First-principles data

r²SCAN gives Zn2Al2S5 (C2) an E_f of -1.14 eV/atom. r²SCAN+rVV10 predicts that monoclinic KEuAsSe3 (P21/c, monoclinic) has an E_f of -1.25 eV/atom.